Calculations on a surface Zr atom (bonded to 6 O, and to N of the adsorbate; 1.1 Å below the adsorbate-free surface's top heavy atom) beside intact adsorbed NH3 on pristine (-111) facet of m-ZrO2 (adsorption density 0.75 nm⁻²) with PBEsol ΔSCF on r2SCAN+rVV10 geometries (remark: its lab check passed, but had no case like this; less sure for a transition metal in a compound) yield a Zr 3d5/2 binding energy shift relative to the substrate peak of 0.16 eV.